Computed values

* Al(dmap)I adsorbed on Al/Cu-terminated η2-CuAl(001) (axes b < c < a), dmap: 1-dimethylamino-2-propoxide: rev-vdW-DF2 nearest-neighbour distance from adsorbate Al to surface Al 2.49 angstrom, nearest surface Al distance from adsorbate O 1.93 angstrom, nearest surface Al distance from adsorbate I 3.04 angstrom, longest C-C bond length in the adsorbate 1.53 angstrom, Al–O bond length in the adsorbate 1.85 angstrom, C–O bond length in the adsorbate 1.45 angstrom
* a Ga dangling bond (backed by three N) near the interface of SiO2 on the polar faces of GaN, 0.7 Å into the GaN from interface 1, the Ga face, (0001), of GaN against SiO2, total charge 0, reaction: Ga• + HCl → Ga-Cl + H: DFT-HSE06 (remark: one path at one site in one model; the released atom ends up bonded, not free; an end point may not be fully relaxed; the climb out of an intermediate well exceeds this barrier; more than one step, with one saddle converged; not checked against measurements) energy of the transition state relative to the final state 0.29 eV
* zinc-blende InP, missing phosphorus atom paired with a nitrogen substitutional on phosphorus (v_P–N_P), charge +3, atom: P with 4 In at 2.53 to 2.61 Å, 4.1 Å from the defect: DFT-r2SCAN P Bader charge q (ground state) -0.81 e, Δq_Bader(P) relative to the pristine bulk 0.01 e
* quartz (SiO₂) [P3₂21, no. 154], fluorine interstitial paired with an aluminum substitutional on silicon (Fᵢ–Al_Si), charge -1, C1 symmetry, atom: the defect's Al, with 4 O as neighbours: DFT-r2SCAN highest local vibrational mode (LVM) frequency with only this atom allowed to move 616 cm^-1, Einstein-oscillator wavenumber ν̃_E for one atom vibrating along its second-stiffest axis in an otherwise rigid lattice 576 cm^-1, Einstein wavenumber along the softest principal axis (all other atoms fixed) 447 cm^-1
* (111) surface of germanium with every outermost atom terminated by a single hydrogen atom, etch step (*Ge)GeHCl2 + H2O(g) → *GeH + GeHCl2(OH)(g) (H2O breaking the last Ge-Ge back bond), in-plane cell area of 1.25 nm²: RPBE//r2SCAN+rVV10 (remark: not checked against measurements) ΔE_ads prior to reaction (< 0 when bound) 0.02 eV, E(separated products) − E(separated reactants) 0.07 eV, E(adsorbed products) − E(separated reactants) 0.33 eV, desorption energy E_des of the volatile product -0.27 eV
* bare GaN(101̄0), band of the Ga-N stretch of N bonded to three Ga and Hf (one mode per cell) at the reacting site after the step Hf(NMe2)4 → Hf(NMe2)3* + NMe2*, simulation cell of 1.0 nm²: rev-vdW-DF2 (remark: the product may have lower forms) average length of the bonds undergoing the stretching vibration 1.997 angstrom
* gas-phase ion-pair formation e⁻ + La(SiMe3)Cl2 → La(SiMe3)Cl⁺ (rearranged) + Cl⁻ + e⁻: B2GP-PLYP-D3(BJ)//ωB97X-D3(BJ) (remark: not checked against measurements) thermodynamic energy threshold E_thr at 0 K 7.12 eV
* amorphous multicomponent oxide with In, Ga and Zn cations in a mole ratio of 1:1:2, O atom (of those within 4 Å) whose 1s level changes most at an O vacancy holding one H (charge +1): HSE06 ΔSCF on r2SCAN geometries (remark: not checked against measurements; a learned potential made the glass; without the cell's charged background, about 0.2 eV higher per unit of positive charge; some sites include a lasting rearrangement of the glass) ΔE_B(O 1s) relative to the O average in the defect-free film (mean of 24 sites) 0.30 eV, minimum ΔE_B(O 1s) over 24 sites, referenced to the mean for O in the defect-free film -0.96 eV, O 1s core-level binding energy shift relative to the O average in the defect-free film (maximum over 24 sites) 1.18 eV, O 1s core-level binding energy shift relative to the O average in the defect-free film, averaged over the 3 sites bonded to 1 Ga and 2 Zn 0.08 eV, O 1s core-level binding energy shift relative to the O average in the defect-free film, averaged over the 3 sites bonded to 1 Ga and 3 Zn 0.88 eV, O 1s core-level binding energy shift relative to the O average in the defect-free film, averaged over the 3 sites bonded to 1 In and 2 Ga 0.55 eV
* polar orthorhombic (Pca21) HfO2 with La on 12.5% of the cation sites and compensating vacancies on 3.12% of the O sites, with the dopants filling adjacent cation planes in turn, normal to the polar phase's b axis, stress-free, Hf28La4O62 cell: DFT-r2SCAN (remark: not checked against measurements) mean optical dielectric constant 4.64
* NiSi [Pnma, no. 62], oxygen interstitial (Oᵢ), lowest-energy site, O coordinated by 1 Si and 3 Ni: DFT-r2SCAN ħω_min of the three O normal modes (frozen host) 50 meV, ħω_2 of O in the frozen host (ω_1 ≤ ω_2 ≤ ω_3) 53 meV, highest of the three localised-mode energies of oxygen (frozen host) 84 meV
* amorphous multicomponent oxide with In, Ga and Zn cations in a mole ratio of 1:3:6, In atom (bonded to 5 O; 3.72 Å from the defect) at interstitial H (charge -1; as H on metal; nearest metals Zn at 1.6 Å, Zn at 1.8 Å, Ga at 2.5 Å, Zn at 3.1 Å and In at 3.2 Å): HSE06 on r2SCAN geometries (remark: such values missed their lab check, which had only other elements; a learned potential made the glass; usually not the lowest form at this charge) C_Q(¹¹⁵In) 178 MHz
* O_i point defect near the interface of a-HfO₂ on a-In₃GaZn₂O₈, 5.4 Å inside a-In₃GaZn₂O₈ from interface 2, coordinated by 2 O (q = +2) or by 2 In and 1 Zn (q = -2): DFT-HSE06 (remark: one site in one model) net spin magnetic moment in charge state 0 0.00 μ_B, length of the shortest bond formed by the O atom, with O, in the 0 charge state 1.488 angstrom, IAO partial charge on O (charge state 0) -0.47 e
* non-crystalline Ga₂O₃, O atom (bonded to 3 Ga; 3.68 Å from the defect) at interstitial H (charge +1; as a hydroxyl; nearest metals Ga at 2.3 Å, Ga at 2.4 Å, Ga at 2.4 Å, Ga at 2.5 Å and Ga at 2.9 Å): DFT-r2SCAN (remark: not checked against measurements; a learned potential made the glass; without the cell's charged background, about 0.2 eV higher per unit of positive charge; with the core hole its sign may differ) initial-state ΔBE(O 1s) vs. the O mean in the defect-free film 0.00 eV, initial-state chemical shift of the O 1s XPS binding energy from the same atom's defect-free value 0.15 eV
* glassy HfSiO₄, reaction Si-O + NH3 → Si-NH2 + H-O of one molecule with one Si-O bond, for cleavage of one typical 1.59 Å bond between the Si under attack (bound to 4 O) and the departing O (bound to 1 Si and 1 Hf, bond angle 157°): transition-state theory on r2SCAN+rVV10 (remark: not checked against measurements; a learned potential made the glass; other bonds change too; the search is unsure in glasses with a metal; includes the molecule's move from another atom, where it may react more easily; the attacked bond doesn't fully break; a higher saddle may lie on the way; no tunnelling or back reaction) common logarithm of the rate constant in s⁻¹ at T = 400 °C, given a molecule neighboring the bond -10.9, common logarithm of the rate constant in s⁻¹ at T = 900 °C, given a molecule neighboring the bond -0.8
* amorphous In-Ga-Zn oxide (In:Ga:Zn = 3:2:1), In atom (bonded to 6 O at 2.05 to 2.40 Å), defect-free, quenched sample 4: HSE06 on r2SCAN geometries (remark: such values missed their lab check, which had only other elements; a learned potential made the glass) C_Q(¹¹⁵In) -247 MHz
* gas-phase reaction WF6 + Si(OOH)(OSiH3)3 → W(OOSi(OSiH3)3)F5 + HF, second reactant: a molecular model of a hydroperoxide; surface modeled: silica: ωB97M-V//ωB97X-D3(BJ) Eckart tunnelling factor κ at 100 °C for the highest TS 1
* monoclinic ZrO₂, missing oxygen atom paired with a silicon substitutional on zirconium (v_O–Si_Zr), charge -1, spin 1/2, on the O site with 3 Zr at a mean 2.09 Å, about C1 symmetry, nucleus: O with 1 Si at 1.72 Å and 2 Zr at 2.11 to 2.15 Å, 1.72 Å from the atom with the most spin: PBEsol on HSE06 geometries ¹⁷O A_iso -7.60 MHz, anisotropic ¹⁷O hyperfine coupling constant b (A∥ = a + 2b) -1.80 MHz, eQV_zz/h at the ¹⁷O nucleus -2.22 MHz, site spin magnetisation (Voronoi-cell integration) 0.027 electrons
* wurtzite AlN [P63mc], Ga on Al's site next to interstitial N, charge +2, spin 1/2, about C1 symmetry, nucleus: Al with 4 N at 1.83 to 2.00 Å, 2.48 Å from the atom with the most spin: PBEsol on HSE06 geometries ²⁷Al quadrupolar coupling constant 20.4 MHz, site spin magnetisation (Voronoi-cell integration) 0.023 electrons
* near-interface H-decorated P_Si defect in the polar-face SiO₂/4H-SiC stack, 3.2 Å inside 4H-SiC from interface 1, SiO₂/4H-SiC on the (0001) Si face: DFT-HSE06 (remark: one site in one model; the passivant doesn't stay bonded at the defect; not checked against measurements) energy released on capture of an isolated hydrogen atom from vacuum (E_F − E_V = 0 in 4H-SiC) 1.36 eV
* zinc-blende GaAs [F-43m], N on As's site next to Zn on Ga's site, charge -1, C3v symmetry, local vibrational mode: the highest of 2, 2-fold degenerate: DFT-r2SCAN proportion of the vibrational mode's kinetic energy localised on the nitrogen of the defect 0.94
* bare Ni(111) substrate, ordered monolayer of the carboxylic acid C12H24O3 (R-COOH → RCOO* + ½ H2, R = 11-hydroxyundecyl), surface density 3.85 molecules per nm², 1 in each cell: r2SCAN+rVV10 on rev-vdW-DF2 geometries (remark: not checked against measurements; uncertain by about 0.2 μB) change in the ferromagnetic slab's spin magnetic moment on monolayer formation 0.2 μB per molecule
* O vacancy with 2 N in place of 2 O beside it near the interface of Al2O3 on As-terminated In0.5Ga0.5As(001), 1.0 Å into the amorphous Al₂O₃ from interface 1, the upper (001) face of In₀.₅Ga₀.₅As terminated in arsenic, against Al₂O₃: DFT-r2SCAN (remark: one site in one model; one charge is only metastable; includes a wider rearrangement of the stack; its depth differs with its charge; the same calculation in HSE06 missed its lab check) Fermi level position above the In₀.₅Ga₀.₅As VBM where the stable charge state changes between 0 and -1 2.05 eV
* hydroxylated monoclinic HfO₂(001) surface (7.6 bridging OH/nm²), Cl atom (in CH3AlCl; bonded to Al, and to Hf of the surface; accepting an H bond from O) of the adsorbed product of the step O-H* + AlMe2Cl → O-AlMeCl* + CH4, θ = 0.95 nm⁻²: r2SCAN ΔSCF on r2SCAN+rVV10 geometries (remark: its lab check passed, but had no case like this; the product may have lower forms) E_B(Cl 2p3/2) (adsorbate-free surface E_vac = 0, calibrated to one experimental line) 203.63 eV
* bare cubic TaN(100), distorted, surface Ta atom (bonded to 5 N, and to Zn and C of the adsorbate; 0.6 Å below the adsorbate-free surface's top heavy atom; one of 2 alike) beside intact adsorbed ZnEt2, coverage 0.65 per nm²: PBEsol ΔSCF on r2SCAN+rVV10 geometries (remark: its lab check passed, but had no case like this; the thin slab distorts; the surface is metastable, as it has a lower form; the slab is probably too thin, so it may be 0.4 eV off) Ta 4f7/2 core-level shift with respect to the substrate line -0.18 eV
* protonolysis reaction VCl₄ + (CH₃)₃CNH₂ → V((CH₃)₃CNH)Cl₃ + HCl in the gas phase: ωB97X-D3(BJ) V-N distance (new bond, first product) 1.77 angstrom, V-N Mayer BO (bond formed, product 1) 1.34, net atomic charge of V in the first product by Hirshfeld partitioning 0.36 e, H-Cl bond length in the second product (bond formed by the reaction) 1.28 angstrom, H-Cl Mayer BO (bond formed, product 2) 0.99
* the reaction TiCpCl3* → TiCpCl2* + Cl* on Si-terminated C54-TiSi2(111) precovered with 7.3 CH3 per nm², 1.36 nm² cell: RPBE//rev-vdW-DF2 (remark: the surface itself rearranges; the layer rearranges into a lower form than its reference; the barrier may be too high, as the path starts above the reactants' lowest state; counts from the reactant's rearranged layer; the top may be too high, as its layer is in a higher form than the reactant's; may include a further rebuilding of the surface; the reactant is unbound in this method, so this means little) activation energy from the adsorbed reactant 2.10 eV
* zinc-blende GaP, sulfur substitutional on phosphorus paired with a cadmium substitutional on gallium (S_P–Cd_Ga), charge 0, atom: Cd with 3 P at 2.48 Å and 1 S at 2.61 Å, part of the defect: PBEsol ΔSCF on r2SCAN geometries (remark: such values missed their lab check, which had only other elements; one k-point can split like atoms by about 0.3 eV) Cd 3d XPS chemical shift vs. Cd on the Ga site (q = -1) 0.54 eV
* amorphous multicomponent oxide with In, Ga and Zn cations in a mole ratio of 1:4:1, O atom (bonded to 3 In and 1 Ga at 1.83 to 2.48 Å), defect-free quenched configuration #4: DFT-r2SCAN (remark: such values missed their lab check; a learned potential made the glass) ¹⁷O quadrupolar coupling constant C_Q -2.57 MHz, asymmetry parameter η of the electric field gradient tensor 0.17
* cubic ZnS, beryllium interstitial (Beᵢ), at the lowest point of the migration energy curve: DD-r2SCAN (remark: not checked against measurements) relaxation volume for q = +2, E_F at the VBM 17.5 Å3, relaxation volume in charge state +2 with the Fermi level at the conduction band minimum 37.3 Å3
* amorphous ternary oxide containing gallium and zinc in a mole ratio of 1 to 5, Zn atom (bonded to 5 O at 1.99 to 2.23 Å), defect-free quenched configuration #6: HSE06 on r2SCAN geometries (remark: such values missed their lab check; a learned potential made the glass) electric quadrupole interaction constant C_Q(⁶⁷Zn) -11.8 MHz
* pristine Pt(111) surface, reaction AlHMe2 → AlMe2* + H* (dissociative adsorption), surface supercell of 1.07 nm²: rev-vdW-DF2//r2SCAN+rVV10 (remark: not checked against measurements; its electronic state is in doubt; other bonds change too) energy of reaction, from isolated reactants to product -3.38 eV
* a 6-layer stack of BN in Ab Bc Ab Bc Ca Bc stacking, sites lettered from the bottom, anions in capitals: rev-vdW-DF2 (remark: not checked against measurements; this method probably binds layers somewhat too strongly) interlayer binding energy per interface 21.42 meV/Å^2